Crystal	Case	Method	Remark	Result
CdF2 (111)	reaction Cd* + 2 F* + Si(CH3)3(OCH3)(g) → Cd vacancy + CdF(OCH3)(g) + SiF(CH3)3(g) at a top Cd atom (originally bonded to 7 F), 1.50 nm^2 surface supercell	HSE06-D3(BJ)//r2SCAN+rVV10	r2SCAN+rVV10 missed its lab check on which materials etch	overall reaction energy per atom removed 4.10 eV
rutile tin(IV) oxide	Al_Sn-Al_Sn pair, lowest-energy configuration for each charge state	DD-r2SCAN	the pair may not be bound; not checked against measurements	lowest eigenvalue of the elastic dipole tensor in charge state -2, with the Fermi level at the VBM (positive for lattice expansion) -27.6 eV; middle eigenvalue of the elastic dipole tensor, charge state -2, EF at the valence band maximum (positive for lattice expansion) -17.8 eV; P1 in the -2 charge state for EF = Ev (elastic dipole principal values ordered P1 ≥ P2 ≥ P3, positive for dilatation of the crystal) -16.8 eV
OH-terminated MgO(111) with a bridging OH density of 13.1 nm⁻²	intact adsorbed MoO2Cl2, coverage = 1.09/nm2	r2SCAN on r2SCAN+rVV10 geometries	a bond of the surface opens	adsorbate-induced vacuum level shift relative to the adsorbate-free surface 2.67 eV
atomic Cl on the Si-terminated Mo3Si(110) surface	1.5 Cl atoms/nm², most stable site	rev-vdW-DF2	this method missed its lab check on pure metals	adsorption energy of Cl referenced to gaseous HCl minus ½ H2, negative if exothermic -1.04 eV
cubic gallium monophosphide	vacancy-mediated As diffusion on the P sublattice, path: the lowest for long-range travel, charge +1	GGA-PBEsol	not checked against measurements	lowest principal value of the elastic dipole difference, saddle point minus orientation-averaged ground state (positive = expansive) -6.6 eV; intermediate principal value of the saddle-point elastic dipole tensor relative to the orientation-averaged ground state (positive = expansive) -1.1 eV; largest principal value of the saddle-point elastic dipole tensor relative to the orientationally averaged ground-state dipole tensor (positive for lattice expansion) 15.0 eV
amorphous In-Zn-O with In:Zn = 1:2	Zn atom (bonded to 4 O; 3.60 Å from the defect) at interstitial H (charge -1; as H on metal; nearest metals Zn at 1.8 Å, In at 2.0 Å, In at 2.1 Å, Zn at 2.9 Å and Zn at 2.9 Å)	r²SCAN	not checked against measurements; a learned potential made the glass; usually not the lowest form at this charge; includes a lasting rearrangement of the glass; without the cell's charged background, about 0.2 eV higher per unit of positive charge; with the core hole its sign may differ	Zn 1s binding energy shift in the initial-state approximation, relative to the Zn mean in the pristine film -0.02 eV; initial-state chemical shift of the Zn 1s XPS binding energy from the same atom's defect-free value 0.02 eV
one Pt_Si substitutional defect at 5.4 Å depth under the C49-TiSi2(021) surface with Si termination	cell axes ordered a < c < b	r2SCAN+rVV10 on rescaled rev-vdW-DF2 geometries	the same calculation in rev-vdW-DF2 missed its lab check on pure metals; the real surface would probably be partly covered by its own adatoms	substitutional formation energy E_form (Pt supplied by solid platinum, Si removed to solid silicon) 0.34 eV
gas-phase reaction TiI(OMe)3 → Ti(OMe)3 + I	-	PBE0-D3(BJ)	-	reaction entropy at 298 K and 1 bar 150 J/(mol K)
the reaction SiI2N(C(CH3)(NCH(CH3)2))(CH(CH3)2)* → iPr-amd* + SiI2* on Co/Si-terminated CoSi2(110)	iPr-amd: N,N'-diisopropylacetamidinate	RPBE//rev-vdW-DF2	not checked against measurements; an adsorbate has partly split	reaction energy relative to isolated adsorbed species, without coadsorbate interactions -0.54 eV
Si(100)-(2×1), with one H on each dimer atom	Cl atom (bonded to Ta; Cl-Ta 2.32 Å; one of 4 alike) of intact adsorbed TaCl5, coverage 0.85 per nm²	HSE06 ΔSCF on r2SCAN+rVV10 geometries	not checked against measurements	Cl 2p3/2 binding energy shift with respect to the mean Cl bonded to Ta in the free TaCl5 molecule (5 atoms) -2.15 eV
H abstraction from adsorbed Mo((CH3)3CN)2(N(CH3)2)2, giving Mo(CH3C(CH2)(CH3)N)((CH3)3CN)(N(CH3)2)2* and H*, on Mo(110) at a CO precoverage of 4.6 nm⁻²	cell cross-section 1.75 nm^2	harmonic transition-state theory on r2SCAN+rVV10//rev-vdW-DF2	the same calculation in rev-vdW-DF2 missed its lab check on clean surfaces' barriers; any barrier to entering the layer is left out; may be too fast, as any rise to the separated fragments isn't counted	log10 of the reactive sticking coefficient at 300 °C, neglecting site blocking by the layer 0.0
short-circuited Ru(0001)/HfO2(111)/Ru(0001) capacitor with a polar Pca2_1 film	6 cation planes thick, hcp Ru strained to fit the film, abrupt single-domain model, polarization counted from cubic fluorite, polarized from bottom to top, with one O vacancy just above cation plane 4 from the bottom (by its place in the cubic fluorite), on a site that is threefold in the bulk, one per 45 Å², neutral cell	r2SCAN+rVV10	not checked against measurements; the defect may be spread over several sites; includes a change in the film far from the defect	E_f(vacancy) (vs. O2 at 0 K, uncorrected) 6.65 eV